Computed values

Crystal	Method	Remark	Result
Bi(0001) [R-3m] on BN(0001) [P6_3/mmc]	r2SCAN+rVV10	this method failed a lab check: work of separation	work of separation 0.269 J m-2
Te(10-10) [P3_121] on OsAs2(101) [Pnnm]	r2SCAN+rVV10	-	work of separation 1.76 J m-2; minimum distance across the interface d_min 2.64 angstrom; interfacial dipole shift -0.408 eV
P63/mmc Ti3Al(0001) on P-3m1 BaMg2Sb2(0001)	r2SCAN+rVV10 with HSE06 band edges	this method failed a lab check: a barrier's change between two metals on one substrate	n-SBH 0.174 eV; p-SBH 0.992 eV
Er contact on CdTe(001)	r2SCAN	-	interface energy -1.45 J m-2
Pm-3m Sr3BiN(110) on Fm-3m KCl(100)	r2SCAN+rVV10	-	work of separation 0.384 J m-2; minimum distance across the interface d_min 2.86 angstrom; interfacial dipole shift 0.349 eV
Fm-3m Pt(100) on I4/m Hf5Te4(110), fit 2	r2SCAN+rVV10	-	work of separation 2.99 J m-2; minimum distance across the interface d_min 2.54 angstrom; contact potential difference 2.37 eV
Ta(110)/Al2O3(01−12) (corundum structure) interface	r2SCAN+rVV10	this method failed a lab check: a work of adhesion's change between two substrates	work of separation 2.04 J m-2; effective work of adhesion min(W_sep, 2γ_metal) 2.04 J m-2; Young's contact angle 107 degrees
Pt(110)–1L-GeS interface	r2SCAN+rVV10 with HSE06 band edges	the sheet didn't stay whole; this method failed a lab check: a barrier's change between two contacts, against spectra	n-SBH 1.00 eV; p-SBH 1.40 eV